* Sr2ZnO2I2 (space group C2/m, no. 12), Cd on the Zn site (Cd_Zn), 1 in 6: DD-r²SCANH calculated widest gap near the Fermi level 5.349 eV, calculated gap between filled and empty levels 5.349 eV
* ordered In0.5Al0.5S (space group Pnma, no. 62): LAK calculated widest gap near the Fermi level 1.375 eV, calculated gap between filled and empty levels 1.375 eV